DFT results

Sc$_{2}$ZrNi$_{2}$ (P4/mbm, #127) by r²SCAN → formation energy -0.33 eV/atom
Ni$_{2}$Pt$_{2}$SnSi (P4mm, #99) by r²SCAN → unscreened plasma energy of free electrons 3.53 eV, least unscreened plasma energy over polarisations 3.14 eV, lowest plasmon 16.95 eV, plasmonic quality −ε1/ε2 at 633 nm 0.08, sunlight absorbed by an opaque piece 44 %, daylight through a 10 nm film 26 %
FeSbO$_{2}$ (R$\bar{3}$m, #166) by r2SCAN+U → field gradient Vzz (O) 3.72 ×10²¹ V/m², field gradient's asymmetry (O) 0.00, quadrupole coupling size (O) 2.30 MHz, highest NQR line (O) 0.691 MHz
AgZn6Al5 (C2/m) by r²SCAN → unscreened plasma energy of free electrons 8.46 eV, least unscreened plasma energy over polarisations 8.16 eV, lowest plasmon 14.31 eV, plasmonic quality −ε1/ε2 at 633 nm 1.4, sunlight absorbed by an opaque piece 14 %, daylight through a 10 nm film 13 %
K$_{4}$MnF$_{6}$ (R$\bar{3}$c, #167) by HSE06 → sizes of the largest moments within atomic spheres (Mn) 4.27 μB
K$_{2}$SrHgF$_{8}$ (P2/m, #10) by r²SCAN → mean electron effective mass 14.00 m_e
Ta5Rh (C2/m) by r²SCAN → nearest neighbours (Ta–Rh) 2.79 Å, nearest neighbours (Ta–Ta) 2.80 Å
RbMnCoAs$_{2}$ (I$\bar{4}$m2, #119) by r²SCAN → site moments (Mn) 3.32 μB, site moments (Co) -1.87 μB, site moments (As) -0.14 μB
Cs2KVI6 (C2/m) by r2SCAN+U+rVV10 → sizes of spin moments (with spin-orbit coupling, V) 2.00 μB, net spin moment (with spin-orbit coupling) 2.01 μB per formula unit
LaRhPtIn (P$\bar{6}$m2, #187) by r²SCAN → states at Fermi level with spin-orbit coupling 0.51 per eV per atom
Sc8Se (P-62m) by r²SCAN → nearest neighbours (Sc–Se) 2.80 Å, nearest neighbours (Sc–Sc) 3.10 Å
Ag$_{2}$Zn$_{3}$Al$_{3}$ (R32, #155) by r²SCAN (remark: metallic, and in good metals electrons carry most of the heat) → bulk over shear modulus 1.80, longitudinal sound speed 5.05 km/s, transverse sound speed 2.85 km/s, mean sound speed 3.17 km/s, Debye temperature 376 K, minimum lattice thermal conductivity 0.95 W/(m K)